{"formula": "Mg5Au", "sg": "P-62m", "xc": "r²SCAN", "real part of the relative permittivity at 633 nm": -33, "imaginary part of the dielectric constant at a wavelength of 633 nm": 25}
{"formula": "AuCu3-type YbTl3", "xc": "r²SCAN", "Fermi-level density of states [per eV per atom]": 0.65}
{"formula": "MnGa2Br6Cl2", "sg": "C2/m", "xc": "HSE06", "maximum absolute local magnetic moment on Mn (atomic-sphere integration) [μB]": 4.56}
{"formula": "BaZr4Te8", "sg": "R-3m", "xc": "r2SCAN+rVV10", "intensity reflection coefficient at 450 nm [%]": 22, "intensity reflection coefficient at 550 nm [%]": 19, "intensity reflection coefficient at 633 nm [%]": 32, "intensity reflection coefficient at 650 nm [%]": 34}
{"formula": "Pd8In", "sg": "I4/mmm", "xc": "r²SCAN", "remark": "metallic, and in good metals electrons carry most of the heat", "K/G": 3.63, "longitudinal wave velocity [km/s]": 4.55, "transverse speed of sound [km/s]": 2.04, "average speed of sound [km/s]": 2.30, "Debye characteristic temperature [K]": 276, "minimum lattice contribution to the thermal conductivity [W/m·K]": 0.78}
{"formula": "LiBiCu2O4", "sg": "P4/nmm", "xc": "r²SCAN", "convex hull distance ΔE_hull [meV atom⁻¹]": 8, "cohesive energy Ec [eV/atom]": 4.06, "mass per unit volume [g cm⁻³]": 6.78, "heat of formation with spin-orbit effects included [eV/atom]": -1.134}
{"formula": "Y4GeSb2Te", "sg": "P2/m", "xc": "r2SCAN+rVV10", "yttrium 4d occupation number per atom": 2.0, "Y 4d-band center vs. EF (occupied states) [eV]": -2.53, "germanium 4s occupation number per atom": 1.4, "Ge 4s-band center vs. EF (occupied states) [eV]": -7.78, "germanium 4p occupation number per atom": 3.3, "Ge 4p-band center vs. EF (occupied states) [eV]": -1.36}
{"formula": "RaAg2O4", "sg": "I41/a", "xc": "r²SCAN", "cell volume per atom [Å3/atom]": 15.8}